DFT results

We ran r²SCAN on HSE06 geometries on the (H_i + Mg_Al) complex in θ-aluminum oxide (#12) (charge -1, spin 1/2, on the Al site with 6 O at a mean 1.93 Å, about C1 symmetry, nucleus: O with 3 Al at 1.77 to 1.87 Å, 2.26 Å from the atom with the most spin) (remark: this charge is never the stable one; in a test radical the isotropic part was over 25% off the all-electron value) and found that its isotropic ¹⁷O hyperfine coupling a is -35.3 MHz and its axial ¹⁷O hyperfine coupling b (A∥ = a + 2b) is -5.82 MHz.
When the (Zr_Hf + Sn_Hf) complex in monoclinic hafnia (#14) (charge -1, spin 1/2, about C1 symmetry, nucleus: O with 1 Zr at 2.02 Å, 1 Hf at 2.10 Å and 1 Sn at 2.10 Å, 2.1 Å from the atom with the most spin) is calculated with PBEsol on HSE06 geometries (remark: this charge is never the stable one), the isotropic ¹⁷O hyperfine coupling a is -68.0 MHz, the axial ¹⁷O hyperfine coupling b (A∥ = a + 2b) is -8.70 MHz, the quadrupole coupling eQVzz/h of ¹⁷O is -2.72 MHz and the net spin on the atom (in its Voronoi cell) is 0.065 electrons.